We ran SevenNet-0 (machine-learned potential) on tetragonal FeRh2Pt [I-4m2] and found that its wavenumber of the lowest-lying optical phonon at the Brillouin zone centre (negative if imaginary) is 110.5 1/cm.
We ran PBEsol on trigonal VWTaC3 [P3m1] and found that its wavenumber of the lowest-lying optical phonon at the Brillouin zone centre (negative if imaginary) is 98.70 1/cm.
We ran MACE-MPA-0 (machine-learned potential) on monoclinic Ta4W4Mo3 [C2/m] and found that its wavenumber of the lowest-lying optical phonon at the Brillouin zone centre (negative if imaginary) is 59.06 1/cm.
We ran PET-OMat-S (machine-learned potential) on rhombohedral VMo2C2 [R-3m] and found that its wavenumber of the lowest-lying optical phonon at the Brillouin zone centre (negative if imaginary) is 107.5 1/cm.
When hexagonal Nb4AlC2P [P-6m2] is calculated with SevenNet-0 (machine-learned potential), the wavenumber of the lowest-lying optical phonon at the Brillouin zone centre (negative if imaginary) is 71.82 1/cm.
When rhombohedral Ba2MgAu6Al [R-3m] is calculated with PET-OMat-S (machine-learned potential), the wavenumber of the lowest-lying optical phonon at the Brillouin zone centre (negative if imaginary) is 30.47 1/cm.
When Ta3Nb2Au [P4/mmm] is calculated with PBEsol, the wavenumber of the lowest-lying optical phonon at the Brillouin zone centre (negative if imaginary) is 69.37 1/cm.
We ran SevenNet-0 (machine-learned potential) on rhombohedral Pd3NiSb8 [R-3] and found that its wavenumber of the lowest-lying optical phonon at the Brillouin zone centre (negative if imaginary) is 24.02 1/cm.